First-principles data

We ran ωB97M-V//ωB97X-D3(BJ) on the breakup of the free negative ion InFI2⁻ into InFI and I⁻ fragments (remark: not checked against measurements) and found that its dissociation energy at 0 K is 1.99 eV.

When the dissociation of gaseous Se(SiH3)Cl⁻ into SeCl⁻ and SiH3 is calculated with ωB97M-V//ωB97X-D3(BJ) (remark: not checked against measurements), the dissociation energy at 0 K is 2.55 eV.

We ran ωB97M-V//ωB97X-D3(BJ) on the gas-phase dissociation Mg(NH2)(NEtMe)⁺ → Mg(NEtMe) + NH2⁺ (remark: not checked against measurements) and found that its dissociation energy at 0 K is 7.67 eV.

We ran ωB97M-V//ωB97X-D3(BJ) on the gas-phase dissociation CrO⁺ → Cr + O⁺ (remark: not checked against measurements) and found that its dissociation energy at 0 K is 9.98 eV.

When the breakup of the free negative ion ClCN⁻ into CN⁻ and Cl fragments (parent molecule: cyanogen chloride) is calculated with ωB97M-V//ωB97X-D3(BJ) (remark: not checked against measurements), the dissociation energy at 0 K is 1.40 eV.

When the N2⁺ + O dissociation pathway of isolated N2O⁺ (parent molecule: nitrous oxide) is calculated with ωB97M-V//ωB97X-D3(BJ) (remark: not checked against measurements; unsure, as CCSD(T) disagrees), the dissociation energy at 0 K is 4.87 eV.

We ran ωB97M-V//ωB97X-D3(BJ) on the gas-phase dissociation GeMeBr2⁻ → GeMeBr + Br⁻ (remark: not checked against measurements) and found that its dissociation energy at 0 K is 1.73 eV.

We ran ωB97M-V//ωB97X-D3(BJ) on the gas-phase dissociation CF3CF2CH3⁻ (much stretched) → CH3CF2 + CF3⁻ (parent molecule: 1,1,1,2,2-pentafluoropropane) (remark: not checked against measurements; the ion is at best metastable) and found that its dissociation energy at 0 K is 1.41 eV.